DFT results

Compound  Space group  System  Theory  Onset of strong absorption (10 per μm) [eV]  Reflectance at 589 nm [%]  Refractive index at 589 nm  Extinction coefficient at 589 nm  Refractive index at 193 nm  Extinction coefficient at 193 nm  experiment
ZrSe3  P21/m  +3% biaxial strain in the (001) plane  rev-vdW-DF2  1.474  35.64  3.749  0.865  1.077  1.853  -
Ba3ZnO4  Amm2  -  DD-r²SCANH  4.969  8.966  1.855  0.000  2.284  0.315  -
SnS2O6  P-3m1  -  HSE06+D3(BJ)  4.615  7.728  1.770  0.000  1.572  0.168  -
BaGeAs2O8  C2/m  (001) in-plane biaxial strain of -1.6%  PBEsol  4.574  10.80  1.979  0.000  2.093  0.634  -
Zn2Hg2Se3S  Pm  -  HSE06  2.679  21.05  2.661  0.280  2.752  1.717  -
LaF3  P63/mmc  -1% uniaxial strain along [0001]  HSE06  10.05  5.562  1.617  0.000  1.715  0.000  unstrained LaF3 (P-3c1): refractive index = 1.6 (approximate)
B3 MgTe  -  -4.5% [111] uniaxial strain  mBJ  4.277  16.04  2.336  0.000  2.224  2.072  -
Ga7P2As3Sb2  Cm  -  PBEsol  1.712  43.03  4.336  1.404  0.963  2.533  -
BiSc3O6  R-3  on the lattice of YSc3O6  r²SCAN0  5.837  12.22  2.075  0.000  2.811  0.524  -
Cs2HfBr5I  I4mm  -  HSE06  4.065  10.68  1.971  0.000  2.229  0.327  -
rocksalt SnTe  Fm-3m  +0.5% [111] uniaxial strain  r2SCAN  0.739  72.31  2.949  5.197  1.580  1.667  unstrained SnTe (Fm-3m): refractive index = 6.5 (at 1000 nm, 298 K)
ScCuO3  Pbcm  -  r2SCAN  1.730  40.12  3.426  1.816  2.204  0.949  -
Sb2Te3  I41md  on the lattice of In2Te3  r2SCAN  0.765  40.14  3.190  1.939  1.051  1.452  unstrained Sb2Te3 (trigonal, R-3m): refractive index = 9
MgVO3  Cmcm  -  OFR2  4.477  12.42  1.978  0.407  2.195  1.071  -
cubic GeTiO3  -  -  HSE06  4.160  21.66  2.741  0.000  2.525  2.310  -
CS2  Cmce  -  mBJ  4.020  11.53  2.028  0.000  0.886  0.000  -